First-principles data

When B5C36N5 in No. 1 is calculated with the RPA on formation and cohesion (on r²SCAN's orbitals), the ΔE_f^RPA is -0.23 eV/atom and the cohesive energy E_coh from ACFDT-RPA is 6.92 eV/atom. We ran the RPA on formation and cohesion (on r²SCAN's orbitals) on Al4RhYLaSi2 in No. 38 and found that its ΔE_f^RPA is -0.52 eV/atom. We ran the RPA on formation and cohesion (on r²SCAN's orbitals) on AlCuNiSc in No. 216 and found that its ΔE_f^RPA is -0.50 eV/atom and its cohesive energy E_coh from ACFDT-RPA is 4.17 eV/atom. We ran the RPA on formation and cohesion (on r²SCAN's orbitals) on Heusler AlPd2Sc in No. 225 and found that its ΔE_f^RPA is -0.97 eV/atom and its cohesive energy E_coh from ACFDT-RPA is 4.55 eV/atom. When MgAl2SiC3 in Pnma is calculated with the RPA on formation and cohesion (on r²SCAN's orbitals), the ΔE_f^RPA is -0.24 eV/atom and the cohesive energy E_coh from ACFDT-RPA is 5.04 eV/atom. We ran the RPA on formation and cohesion (on r²SCAN's orbitals) on kesterite ZnAg2SiS4 and found that its ΔE_f^RPA is -0.63 eV/atom and its cohesive energy E_coh from ACFDT-RPA is 3.38 eV/atom. When VMn in Pm-3m is calculated with the RPA on formation and cohesion (on r²SCAN's orbitals) (remark: from α-Mn), the ΔE_f^RPA is -0.10 eV/atom. When Ni4GeAs in No. 62 is calculated with the RPA on formation and cohesion (on r²SCAN's orbitals) (remark: from grey As), the ΔE_f^RPA is -0.22 eV/atom.